Simulation summary

At the r2SCAN+rVV10 level, a surface Si atom (bonded to 3 Si, and to Sb of the adsorbate; level with the adsorbate-free surface's top heavy atom) beside the adsorbed product of the step Si-H* + Sb(OEt)3 → Si-Sb(OEt)2* + EtOH on Si(100)-(2×1), with one H on each dimer atom (coverage 0.85 per nm²) (remark: the product may have lower forms) shows a shortest bond length Si-Si of 2.35 Å, a longest bond length Si-Si of 2.41 Å and a bond length Si-Sb (to the adsorbate) of 2.62 Å.

According to r2SCAN+rVV10, a surface Si atom (bonded to 2 Si and 3 Ti, and to N of the adsorbate; 0.1 Å below the adsorbate-free surface's top heavy atom) beside intact adsorbed NH on bare, unpassivated (001) surface of the C54 polymorph of TiSi₂ (coverage = 0.64/nm2) (remark: the thin slab distorts; the surface is metastable, as it has a lower form) has a shortest bond length Si-Si of 2.43 Å, a longest bond length Si-Si of 2.45 Å, a shortest bond length Si-Ti of 2.54 Å, a longest bond length Si-Ti of 2.65 Å and a bond length Si-N (to the adsorbate) of 1.84 Å.